Calculated properties

| Compound | Symmetry | System | Theory | Remark | Result |
|---|---|---|---|---|---|
| bare buckled-dimer Ge(100)-p(2×2) surface | - | band of the umbrella of CH3 bonded to Si (3 modes per cell) at the reacting site after the step SiMe3(NMe2) → SiMe3* + NMe2*, cell area 1.3 nm² | r2SCAN+rVV10 | not checked against measurements; the product may have lower forms | out-of-plane IR intensity per cell 6.5 km/mol |
| Cu on Ga's site near the interface of amorphous Al2O3 on amorphous InGaZnO4 | - | 0.5 Å into the amorphous InGaZnO4 from interface 2, at a site bonded to 5 O | DFT-r2SCAN | one site in one model; shallow levels aren't counted | stable charge state q at E<sub>F</sub> = E<sub>V</sub> (amorphous InGaZnO<sub>4</sub>) 0.00 e; defect charge state with the Fermi level at the conduction band edge of amorphous InGaZnO<sub>4</sub> -1 e |
| alpha-quartz silica | - | P–Zr defect pair (P<sub>Si</sub>–Zr<sub>Si</sub>), charge 0, spin 1/2, about C1 symmetry, nucleus: O with 1 P at 1.58 Å and 1 Zr at 1.99 Å, 1.58 Å from the atom with the most spin | DFT-HSE06 | this charge is never the stable one | integrated p spin density inside the atomic PAW sphere 0.012 electrons |
| near-interface V_Ga for SiO<sub>2</sub> on polar-face GaN | - | 5.9 Å deep in GaN from interface 1, the Ga-polar (0001) face of GaN in contact with SiO<sub>2</sub>, 4-fold N coordinated | TASK | one site in one model; the defect moves or rebonds away from this site; not converged with the cell's size; an unsure charge correction; the same calculation in HSE06 missed its lab check | +3/+2 trap level above the GaN valence band edge 0.63 eV |
| the aqueous cleavage of the Ge-Si bond of GeH(SiH3)2-SiH3 (a cluster model of SiGe) by HF with H3O⁺ | - | 3 further explicit waters, etchant at 1 mol/L, its parts already together, dissociative path | PBE0-D3(BJ)/SMD//B3LYP-D4 | this method missed its lab check | ΔG of the reactant complex vs. separated reactants (25 °C) 29.3 kJ mol⁻¹; Gibbs energy of the first transition state relative to the separated reactants (Ge-Si breaks and 2 H transfers, 25 °C) 187.2 kJ/mol; intermediate-state free energy ΔG measured from the separate reactants at 25 °C (bond ruptured, nothing bound in its place) 156.4 kJ mol⁻¹; ΔG<sub>TS2</sub> relative to the free reactants (Ge-F bond forming, T = 25 °C) 164.8 kJ mol⁻¹; ΔG<sub>PC</sub> relative to isolated reactants (T = 25 °C) 45.7 kJ mol⁻¹ |
| tungsten disulfide (WS<sub>2</sub>) | - | S PKA, 2H polytype, bonded to 3 W, 150-atom supercell at 0 K, r2SCAN+rVV10 lattice, recoil along [-0.11 -0.89 1 -0.55], 104° off a bond direction, passing 1.1 Å from the S atom 4.7 Å ahead | r2SCAN molecular dynamics | not checked against measurements | threshold displacement energy for any permanent damage 15.0 eV; minimum recoil energy to create a vacancy–interstitial pair of either the recoiling atom or another atom 15.0 eV |
| isolated Cr(ads) at step B (triangular microfacet) of Pd(111) | - | - | transition-state theory on RPBE with PBEsol's prefactor | the same calculation in r2SCAN+rVV10 missed its lab check on barriers; the adatom is metastable, as it's lower once it enters or rearranges the surface; the slab's magnetism may be an artefact | Γ<sub>hop</sub> per path for step descent at 25 °C 300 s⁻¹; Γ<sub>hop</sub> per path for step descent at 100 °C 30000 s⁻¹; Γ<sub>hop</sub> per path for step descent at 250 °C 5.6e+06 s⁻¹; Γ<sub>hop</sub> per path for step descent at 400 °C 1e+08 s⁻¹ |
| unfunctionalized AlN(10-10) | - | ordered monolayer of the alcohol C10H5F17O (R-OH → RO* + H*, R = 1H,1H,2H,2H-perfluorodecyl, H* on a surface anion), packing density 2.16 molecules/nm², 1 per supercell | r2SCAN+rVV10 on rev-vdW-DF2 geometries | not checked against measurements | energy change per molecule on reaction of the gas with the uncoated surface (negative if energy is released) -4.40 eV |
| YCoSi<sub>2</sub> | Cmcm, No. 63 | - | r2SCAN + SOC | not checked against measurements | EPC constant λ 0.474; electron–phonon transport coupling parameter λ<sub>tr</sub> for current along a 0.482; transport e-ph coupling strength in the b direction, λ<sub>tr</sub>,b 0.525; transport electron-phonon coupling constant λ<sub>tr</sub> along c 0.480; logarithmic mean phonon energy, ω<sub>log</sub> 19.2 meV |
| In on Ti's site in amorphous TiB2 | - | mean over sites | PBEsol on r2SCAN geometries | not checked against measurements; a learned potential made the glass | substitution energy relative to bulk In and bulk Ti 3.82 eV |
| β-ZrF<sub>4</sub>(100) + 1 ZrF<sub>4</sub> unit | - | reaction Zr* + 4 F* + NMe3(g) → ZrF4(NMe3)(g) at the added Zr atom (originally bonded to 6 F), 1.54 nm² surface cell | RPBE//r2SCAN+rVV10 | not checked against measurements | energy of the overall reaction per atom removed -0.78 eV |
| SiH<sub>2</sub>Cl<sub>2</sub>* → SiH<sub>2</sub>Cl* + Cl* over Si-terminated TaSi<sub>2</sub>(10-12) in the presence of 3.9 N(CH<sub>3</sub>)<sub>2</sub> per nm² | - | surface cell area 1.53 nm² | optB88-vdW//rev-vdW-DF2 | the same calculation in rev-vdW-DF2 missed its lab check on clean surfaces' barriers; an adsorbed state may be short-lived; it may split as it lands; the layer rearranges into a higher form than its reference, and a lower one may exist; further bonds break past the saddle | intrinsic activation energy of the surface step, from the adsorbed reactant 0.96 eV |
| zinc-blende ZnSe | F-43m | vacancy of Zn next to interstitial H, charge -1, C3v symmetry, local vibrational mode: the highest of 2, mainly a stretch of Se-H | RPBE at r2SCAN's lattice | - | harmonic mode frequency ω (64-site supercell, Brillouin zone sampled at one point) 2182 cm⁻¹ |
| the gas-phase insertion Ru(CH3)Cp(CO)2 + SiF2 → Ru(SiF2CH3)Cp(CO)2 | - | - | PW6B95-D3(BJ) on a saddle from the learned potential OrbMol-v2 | not checked against measurements; DFT didn't confirm this saddle | transition-state energy without ZPE or thermal corrections vs. the free reactants (singlet route, step 2 of 2) 26.0 kJ mol⁻¹ |
| bare NiSi (010) substrate (Pnma axes, b < a, c) | - | N atom (bonded to 2 H and C, and to Si of the surface) of intact adsorbed MeNH2, at a coverage of 0.89/nm² | r2SCAN ΔSCF on r2SCAN+rVV10 geometries | its lab check passed, but had no case like this; the thin slab distorts; the surface is metastable, as it has a lower form | N 1s BE (vs. E<sub>F</sub>, one-point calibration to experiment) 401.06 eV |
| amorphous multicomponent oxide with In, Ga and Zn cations in a mole ratio of 2:1:3 | - | O atom (bonded to 1 In and 4 Zn; 2.98 Å from the defect) at an O vacancy with one H 2.6 Å away (charge -1; as H on metal; the missing O was bonded to 3 In and 1 Zn; the metals nearest to the vacant site are In at 1.8 Å, Zn at 2.3 Å, In at 2.3 Å, In at 2.6 Å and Zn at 2.8 Å) | LAK on r2SCAN geometries | such values missed their lab check; a learned potential made the glass; it may ionize in a larger cell; metals trap two of the electrons, and in HSE06 such forms are almost never as stable as charge +1 | ¹⁷O quadrupole coupling C_Q (eQV_zz/h) -1.23 MHz |
| single Cl-for-O substitution in an amorphous oxide with cation composition In:Ga:Zn = 1:4:1 | - | averaged over sites | HSE06 (relaxed in HSE06) | a learned potential made the glass; not checked against measurements; some of its traps are shallow in r2SCAN, and may ionise in a larger cell | transition level ε(+/-) measured down from the CBM -0.44 eV |
| (Sc, V) co-doped monoclinic HfO<sub>2</sub> (P21/c) with 9.38% Sc and 9.38% V on the cation sites | - | cell and ions relaxed to zero stress, single Hf<sub>26</sub>Sc<sub>3</sub>V<sub>3</sub>O<sub>64</sub> SQS cell | DFT-PBEsol | not checked against measurements | smallest pseudocubic lattice constant 5.065 Å; intermediate pseudocubic lattice constant 5.123 Å; long-axis lattice parameter of the pseudocubic cell 5.284 Å |
| ditantalum nitride (Ta<sub>2</sub>N) | P-31m, No. 162 | V_Ta–P complex, P in a Ta vacancy surrounded by 5 Ta and 1 N, N host atoms displaced from ideal sites, vacancy creation included, P supplied from P2 gas, removed Ta to pure Ta | r2SCAN+rVV10 on rescaled r2SCAN geometries | not checked against measurements | solution energy without ZPE correction 1.38 eV; E<sub>sol</sub> incl. r2SCAN ZPE 1.43 eV |
| interstitial H in the near-interface region of the Al<sub>2</sub>O<sub>3</sub>/Al<sub>0.25</sub>Ga<sub>0.75</sub>N(0001) system | - | 5.1 Å inside the amorphous Al<sub>2</sub>O<sub>3</sub> from interface 1, where it meets the Ga face (0001) of Al<sub>0.25</sub>Ga<sub>0.75</sub>N, charge +1 geometry bonded to 1 O, charge -1 geometry bonded to 2 Al | HISS | one site in one model; shallow levels aren't counted; its depth differs with its charge | lowest-energy charge state with the Fermi level at the Al<sub>0.25</sub>Ga<sub>0.75</sub>N valence band edge 1 e; stable charge q at the Al<sub>0.25</sub>Ga<sub>0.75</sub>N conduction-band edge Fermi level position -1 e |
| disilicon dinitride oxide (Si<sub>2</sub>N<sub>2</sub>O) | Cmc2<sub>1</sub>, No. 36 | Ni at the Si position (Ni<sub>Si</sub>), charge -1, spin 3/2, about C1 symmetry, nucleus: Si with 1 O at 1.59 Å and 3 N at 1.73 to 1.74 Å, 3.15 Å from the atom with the most spin | DD-PBE0 on HSE06 geometries | - | spin-up minus spin-down electron count in the atom's Voronoi cell 0.009 electrons |
| GaAlAs<sub>2</sub>:O (P-4m2, [O] = 6.8×10²⁰ cm⁻³, 3.12% of As sites) | - | chemically ordered alloy, neutral supercell dopants, host r2SCAN lattice constants, m site symmetry, SOC neglected | TASK on r2SCAN geometries | not checked against measurements; another form is close in energy, and other methods may prefer it | conduction band velocity normalized to the undoped band's at the level one electron per dopant would reach (corrected for the dopant array's band folding) 0.93; conduction-band spectral weight after unfolding, at the energy one electron per impurity atom would reach 73 %; O character of the conduction band at the Fermi level corresponding to one electron per dopant 0.8 %; projection of the pristine host conduction band onto the atom the dopant replaces, at the Fermi energy assuming one electron per dopant 1.2 % |
| Zn-substituted rocksalt CaO (1 Zn_Ca per 16-f.u. cell) | - | unstressed I4mm structure | HSE06 on r2SCAN+rVV10 geometries | not checked against measurements; functionals give different space groups | calculated band gap 5.50 eV |
| β-Si<sub>3</sub>N<sub>4</sub>(0001) surface with 6.0 NH<sub>2</sub> groups and 6.0 NH groups per nm² | - | etch step (*N)SiF3 + CHF3(g) → *N(CHF2) + SiF4(g) (CHF3 breaking the last Si-N back bond; once the site has reacted with 2 HF), 1.50 nm² surface cell | HSE06-D3(BJ)//r2SCAN+rVV10 | not checked against measurements | ΔE<sub>ads</sub> prior to reaction (< 0 when bound) -0.33 eV; ΔE (separated reactants → separated products) -0.25 eV; ΔE<sub>r</sub> for the most favorable site identified (isolated reactants → isolated products) -0.46 eV; energy of the adsorbed products relative to the separated reactants -0.61 eV |